Calculated properties

Q: What does HSE06 hybrid DFT give for a (100)-oriented film of Mo2RuNi (about 8 Å thick ({110} on the underlying tetragonal axes), with Ag for the outermost Ni)?
A: The N(E) within ~0.2 eV of EF is 0.582 states/eV per atom.